Within DFT (PBE), a sheet of Ga3TeS2 (+0.75% uniaxial strain in its plane, at right angles to a shortest lattice vector) is found to have a length of lattice vector a of 3.812 Å, a lattice parameter b of 19.81 Å, a nearest-neighbor distance averaged over all atoms of 2.431 Å, a thickness d from the bottommost to the topmost atom of 5.353 Å, a minimum distance from S to its nearest neighbors of 2.374 Å and a distance from S to its farthest first-shell neighbor of 2.411 Å.
tetragonal Ga₅CoTi (space group P4/mmm, #123) (at 3 GPa) was studied in DFT (PBE), where its length of lattice vector a equals 4.049 Å, its lattice constant c equals 6.471 Å, its theoretical density equals 7.128 g cm⁻³, its nearest-neighbor distance averaged over all atoms equals 2.522 Å, its minimum distance from Ga to its nearest neighbors equals 2.416 Å and its distance from Ga to its farthest first-shell neighbor equals 2.863 Å.
Within DFT (PBE), Dy4V6Os7 (space group Im-3m) is found to have a length of lattice vector a of 8.413 Å.
Within DFT (PBE), orthorhombic GeSiO₄ (space group Cmmm, #65) (at 6 GPa) is found to have a length of lattice vector a of 6.068 Å, a lattice parameter b of 6.136 Å, a lattice constant c of 2.789 Å, a theoretical density of 5.268 g cm⁻³, a nearest-neighbor distance averaged over all atoms of 1.810 Å and a mean bond length between the Ge site and its 6 nearest neighbours of 1.885 Å.